First-principles data

Crystal; Symmetry; Case; Method; Remark; Change in the work of rigid separation from the pure host value, per bismuth atom [eV]; Ideal cleavage strength (rigid separation, estimated at the opening where the r2SCAN stress peaks) [GPa]; Peak traction change Δσ_max/σ_max,0 relative to the pure crystal (estimated at the r²SCAN peak opening) [%]
Cu; Fm-3m; cleavage through a sheet of Bi on Cu sites in the (111) plane, 6.03 Bi per nm² or 1 per 3 primitive cells of the plane, neutral cell, cut between atomic planes 2.06 Å apart; r²SCAN+rVV10 on r²SCAN geometries; "not checked against measurements; the guests by themselves already part the crystal"; -2.33; 7.69; -68.0